Simulation summary

| formula | system | functional | remark | initial-state contribution to the Be 1s core-level shift relative to the perfect crystal [eV] | screening contribution to the Be 1s binding-energy shift with respect to the pristine crystal [eV] |
|---|---|---|---|---|---|
| wurtzite beryllium oxide | $\mathrm{V_{O}}$-$\mathrm{Li_{Be}}$ pair, charge -1, atom: Be with 3 O at 1.66 to 1.69 Å, 1.6 Å from the defect | r2SCAN ΔSCF | such values missed their lab check, which had only other elements; functionals differ on Be's initial-state shifts | -0.50 | -0.87 |